| Formula | Symmetry | Case | Functional | Remark | Result |
|---|---|---|---|---|---|
| NbFeBC | P4/nmm | - | MS2 | - | total magnetic moment per atom 0.44 μB per atom |
| Ba<sub>3</sub>MoO<sub>6</sub> | C2/m, No. 12 | [100], [010] shear strain component = +4.5% | PBEsol | - | harmonic mean of the directional hole effective masses 1.809 m₀; energy relative to the unstrained structure 0.856 meV/atom; shear stress τ 0.416 GPa |
| MnIrO<sub>4</sub> | P2/m, No. 10 | biaxially strained by -1% in the (100) plane | HSE06 | doubtful | total magnetic moment per atom 0.33 μB per atom |
| TiOF<sub>2</sub> | P4/mmm, No. 123 | - | LDA | - | volume per atom 13.6 Å³ per atom |
| Fe<sub>2</sub>PtAlC | P4/mmm, No. 123 | - | r2SCAN | doubtful | elastic stiffness coefficient c<sub>44</sub> 38.83 GPa; orbital contribution to the magnetic moment of the most magnetic element 0.017 μ_B; Poisson's ratio ν<sub>H</sub> in the Hill approximation 0.380; polycrystalline longitudinal elastic wave velocity v<sub>l</sub> 5.145 km s⁻¹; polycrystalline shear wave velocity 2.265 km s⁻¹; θ<sub>D</sub>^el 331.2 K |
| ordered Ta<sub>0.8</sub>Nb<sub>0.2</sub>C | I4/m, No. 87 | - | HISS | - | volume per atom 10.9 Å³ per atom |
| PtLi5 | C2/m | - | optPBE-vdW | - | DOS within ~0.2 eV of E<sub>F</sub> 0.388 states/eV per atom |
| Mg2ZnAl | P63/mmc | - | TPSS | - | DOS within ~0.2 eV of E<sub>F</sub> 0.327 states/eV per atom |
| SrSnSe<sub>2</sub> | Pmc2<sub>1</sub>, No. 26 | - | GLLB-SC | - | computed bandgap energy 0.67 eV |
| MnCd<sub>7</sub>SeTe<sub>7</sub> | Pmm2, No. 25 | - | PBEsol | - | volume per atom 32.8 Å³ per atom |
| Al<sub>3</sub>GaBP<sub>5</sub> | Cm, No. 8 | [001] axis strained uniaxially by +1% | GFN1-xTB (tight binding) | - | energy relative to the unstrained structure 0.508 meV/atom; uniaxial stress σ (positive in tension) 0.842 GPa |
| CsBrF<sub>6</sub> | R-3m, No. 166 | - | HSE06 | - | computed direct gap E<sub>g</sub>,dir 5.196 eV |